tetragonal Ti$_{2}$FeCoRh$_{2}$Al$_{2}$ in P-4m2, No. 115 was studied in r²SCAN, where its field gradient Vzz (Co) equals 0.47 ×10²¹ V/m², its field gradient's asymmetry (Co) equals 0.00, its quadrupole coupling size (Co) equals 4.82 MHz, its highest NQR line (Co) equals 1.03 MHz, its field gradient Vzz (Al) equals 0.20 ×10²¹ V/m² and its field gradient's asymmetry (Al) equals 0.88.
monoclinic C$_{14}$H$_{17}$NO$_{3}$ in Cc, No. 9 was studied in r²SCAN+rVV10, where its field gradient Vzz (N) equals -4.39 ×10²¹ V/m², its field gradient's asymmetry (N) equals 0.67, its quadrupole coupling size (N) equals 2.17 MHz and its highest NQR line (N) equals 1.99 MHz.
Within r²SCAN, tetragonal CaY$_{2}$CBi in P4/mmm, No. 123 is found to have a field gradient Vzz (C) of 0.94 ×10²¹ V/m², a field gradient's asymmetry (C) of 0.00, a field gradient Vzz (Bi) of 11.5 ×10²¹ V/m², a field gradient's asymmetry (Bi) of 0.00, a quadrupole coupling size (Bi) of 117 MHz and a highest NQR line (Bi) of 19.6 MHz.
tetragonal CaLa$_{2}$Pd$_{3}$ in P4/mmm, No. 123 was studied in r²SCAN, where its field gradient Vzz (Ca) equals 1.01 ×10²¹ V/m², its field gradient's asymmetry (Ca) equals 0.00, its quadrupole coupling size (Ca) equals 0.995 MHz, its highest NQR line (Ca) equals 0.213 MHz, its field gradient Vzz (La) equals -2.37 ×10²¹ V/m² and its field gradient's asymmetry (La) equals 0.00.
orthorhombic RuI$_{2}$Cl in Amm2, No. 38 was studied in r²SCAN+rVV10, where its field gradient Vzz (Ru) equals 15.3 ×10²¹ V/m², its field gradient's asymmetry (Ru) equals 0.07, its quadrupole coupling size (Ru) equals 170 MHz, its highest NQR line (Ru) equals 50.8 MHz, its field gradient Vzz (Cl) equals -20.3 ×10²¹ V/m² and its field gradient's asymmetry (Cl) equals 0.09.
CaZnO2 in Pnma was studied in r²SCAN, where its field gradient Vzz (Ca) equals -0.97 ×10²¹ V/m², its field gradient's asymmetry (Ca) equals 0.84, its quadrupole coupling size (Ca) equals 0.959 MHz, its highest NQR line (Ca) equals 0.190 MHz, its field gradient Vzz (Zn) equals 6.01 ×10²¹ V/m² and its field gradient's asymmetry (Zn) equals 0.77.
triclinic GaPSe$_{3}$S in P1, No. 1 was studied in r²SCAN+rVV10, where its field gradient Vzz (Ga) equals 2.54 ×10²¹ V/m², its field gradient's asymmetry (Ga) equals 0.39, its quadrupole coupling size (Ga) equals 10.5 MHz, its highest NQR line (Ga) equals 5.39 MHz, its field gradient Vzz (P) equals 0.29 ×10²¹ V/m² and its field gradient's asymmetry (P) equals 0.83.
Within r²SCAN, monoclinic CsCOF$_{3}$ in P2$_{1}$/c, No. 14 is found to have a field gradient Vzz (Cs) of -4.61 ×10²¹ V/m², a field gradient's asymmetry (Cs) of 0.22, a quadrupole coupling size (Cs) of 0.382 MHz, a highest NQR line (Cs) of 0.081 MHz, a field gradient Vzz (C) of -2.91 ×10²¹ V/m² and a field gradient's asymmetry (C) of 0.06.
Within r²SCAN, monoclinic La$_{2}$PdAu in P2$_{1}$/m, No. 11 is found to have a field gradient Vzz (Pd) of 6.41 ×10²¹ V/m², a field gradient's asymmetry (Pd) of 0.40, a quadrupole coupling size (Pd) of 102 MHz and a highest NQR line (Pd) of 29.8 MHz.
trigonal Cr$_{2}$UO$_{6}$ in P-31m, No. 162 was studied in r²SCAN+U, where its field gradient Vzz (Cr) equals -0.021 ×10²¹ V/m², its field gradient's asymmetry (Cr) equals 0.00, its quadrupole coupling size (Cr) equals 0.076 MHz, its highest NQR line (Cr) equals 0.038 MHz, its field gradient Vzz (O) equals -5.11 ×10²¹ V/m² and its field gradient's asymmetry (O) equals 0.50.
orthorhombic La$_{5}$NiAu$_{2}$ in Pbam, No. 55 was studied in r²SCAN, where its field gradient Vzz (Ni) equals -9.97 ×10²¹ V/m², its field gradient's asymmetry (Ni) equals 0.41, its quadrupole coupling size (Ni) equals 39.0 MHz and its highest NQR line (Ni) equals 20.1 MHz.
Within r²SCAN, orthorhombic SrAu$_{5}$Ga$_{2}$ in Immm, No. 71 is found to have a field gradient Vzz (Sr) of 3.57 ×10²¹ V/m², a field gradient's asymmetry (Sr) of 0.82, a quadrupole coupling size (Sr) of 26.3 MHz, a highest NQR line (Sr) of 4.14 MHz, a field gradient Vzz (Ga) of 8.50 ×10²¹ V/m² and a field gradient's asymmetry (Ga) of 0.39.
tetragonal AgZnGa$_{2}$ in P4/mmm, No. 123 was studied in r²SCAN, where its field gradient Vzz (Ga) equals 0.27 ×10²¹ V/m², its field gradient's asymmetry (Ga) equals 0.44, its quadrupole coupling size (Ga) equals 1.13 MHz and its highest NQR line (Ga) equals 0.583 MHz.
tetragonal SrY$_{4}$In$_{5}$ in P4/mmm, No. 123 was studied in r²SCAN, where its field gradient Vzz (Sr) equals -2.28 ×10²¹ V/m², its field gradient's asymmetry (Sr) equals 0.00, its quadrupole coupling size (Sr) equals 16.8 MHz and its highest NQR line (Sr) equals 2.80 MHz.
Within r²SCAN+rVV10, monoclinic C$_{2}$H$_{12}$ClNNa$_{2}$O$_{8}$P$_{2}$ in P2$_{1}$/m, No. 11 is found to have a field gradient Vzz (Cl) of 1.16 ×10²¹ V/m², a field gradient's asymmetry (Cl) of 0.04, a quadrupole coupling size (Cl) of 2.29 MHz and a highest NQR line (Cl) of 1.14 MHz.
Within r²SCAN, hexagonal Ca$_{2}$MgIr$_{3}$ in P6$_{3}$/mmc, No. 194 is found to have a field gradient Vzz (Ca) of -0.49 ×10²¹ V/m², a field gradient's asymmetry (Ca) of 0.00, a quadrupole coupling size (Ca) of 0.483 MHz, a highest NQR line (Ca) of 0.104 MHz, a field gradient Vzz (Mg) of -3.16 ×10²¹ V/m² and a field gradient's asymmetry (Mg) of 0.00.